MgAg2In (Fm-3m)
functional: DFT (PBEsol)
average volume per atom: 18.3 Å³ per atom

Ba3ZrHf2O9 (P4/mmm)
functional: MACE-MPA-0 (machine-learned potential)
Hill shear modulus: 92.84 GPa
E_VRH: 232.4 GPa
elastic stiffness c11: 296.4 GPa
elastic stiffness c12: 86.30 GPa
elastic stiffness c13: 85.83 GPa
elastic stiffness c33: 295.8 GPa

VHfNbO6 (Cm)
functional: DFT (PBE)
average volume per atom: 12.5 Å³ per atom

Ge3Si13 (Cm), +2% uniaxial strain along [100], other dimensions held
functional: GFN1-xTB (tight binding)
hole effective mass mh* harmonically averaged over directions: 0.258 m_0
energy relative to the unstrained structure: 4.162 meV/atom
σ_uniaxial (tensile > 0): 2.914 GPa

SrIrCd4 (Pmma)
functional: PET-MAD-S 1.6 (machine-learned potential)
average volume per atom: 23.7 Å³ per atom

NbW3S8 (P-6m2)
functional: DFT-LDA
remark: doubtful: it includes the strain energy of another functional's geometry
E_form: -1.08 eV per atom

antiperovskite Ca3SnO
functional: r2SCAN meta-GGA
E_form: -1.81 eV per atom

RuCo2NiSi8 (C2/m), -2% (100) biaxial strain
functional: r2SCAN meta-GGA
density of electronic states g(E) within roughly 0.4 eV on either side of the Fermi level: 0.322 states/eV per atom
energy relative to the unstrained structure: 10.38 meV/atom
mean in-plane stress σ∥ (positive = tensile): -6.290 GPa

Ti2GeO6 (C222)
functional: SevenNet-l3i5 (machine-learned potential)
average volume per atom: 19.2 Å³ per atom

WCoNi2Si8 (P2/m)
functional: SevenNet-l3i5 (machine-learned potential)
remark: without LO-TO splitting
top zone-centre optical mode: 401 cm⁻¹

TiRuO4 (P21/c), at p = 2.5 GPa
functional: rSCAN
net spin moment: 0.00 Bohr magnetons per atom

KNa2Cl3 (Immm), ε_[100] = +3%, uniaxial
functional: PET-OMAD-S (machine-learned potential)
energy relative to the unstrained structure: 1.934 meV/atom
σ_uniaxial (tensile > 0): 0.825 GPa